Simulation summary

Within LMBJ, orthorhombic iron disulfide ((001) biaxial strain, ε = +1.5%) is found to have a calculated electronic band gap of 1.80 eV.
Within PET-OMat-S (machine-learned potential), intermetallic Pd2Cu3In3 (No. 189) (remark: doubtful: it relaxed to a cell whose proportions differ from the given one's by over 8%) is found to have a modulus of rigidity (Hill average) of 21.52 GPa, a Hill-averaged Young's modulus of 60.11 GPa, a second-order elastic constant C11 of 124.0 GPa, a second-order elastic constant C12 of 86.59 GPa, a second-order elastic constant C13 of 90.69 GPa and a second-order elastic constant C33 of 99.62 GPa.
Within GGA-PBEsol, ZrIr2Ga (I4/mmm) is found to have a second-order elastic constant C13 of 191.3 GPa, a second-order elastic constant C33 of 326.2 GPa, a second-order elastic constant C44 of 94.21 GPa, an intraband plasma frequency ωp (isotropic average) of 5.517 eV, a basal-plane Drude plasma energy ħω_p of 2.716 eV and a c-axis Drude plasma frequency of 8.749 eV.
Within GGA-PBEsol, the cesium yttrium telluride CsYTe2 (No. 160) (remark: without LO-TO splitting) is found to have a top zone-centre optical mode of 179 cm⁻¹.